Computed values

* free-standing (011) slab of antipolar orthorhombic (Pbca) HfO2 with 7 cation layers, Miller indices referred to a 10.0 × 5.2 × 5.0 Å cell, clean surface: r2SCAN+rVV10 (remark: not checked against measurements) surface energy per unit area (mean of both faces) 2.18 J m-2, E_rel (reference: bulk monoclinic P21/c) 726.1 meV per cation, total energy of the corresponding bulk phase relative to the bulk m-phase (P21/c) 24.0 meV per cation, magnitude of the vacuum-level offset between the two faces 0.00 eV
* substrate-free Hf0.5Zr0.5O2 film with a thickness of 3 cation layers, cut parallel to the (111) plane of the polar Pca21 crystal, P ∥ c, alternating Hf/Zr planes, 4 H2O(ads) per face and 1 H⁺ moved (P+ face → P− face) per 45 Å²: HSE06 on r2SCAN+rVV10 geometries (remark: not checked against measurements) surface energy per unit area (mean of both faces, relative to the crystal and free H2O at 0 K) -0.20 J m-2, E − E_ref (ref.: bulk monoclinic P21/c with isolated H2O at 0 K) -25.5 meV per cation, total energy of the corresponding bulk phase relative to the bulk m-phase (P21/c) 66.5 meV per cation, cumulative H2O adsorption energy per cell on the initially bare film (negative if energetically favoured) -8.095 eV
* a free-standing (110) film of 8 cation layers cut from monoclinic (P21/c) ZrO2, at -1.5% biaxial strain, bare: PBEsol on r2SCAN+rVV10 geometries (remark: not checked against measurements) surface energy per unit area (mean of both faces, relative to the equally strained crystal) 1.43 J m-2, ΔE vs. unstrained bulk m-phase (P21/c) 430.5 meV per cation, energy of the corresponding bulk at the same strain with respect to unstrained monoclinic (P21/c) bulk 12.4 meV per cation, magnitude of the vacuum-level offset between the two faces 0.00 eV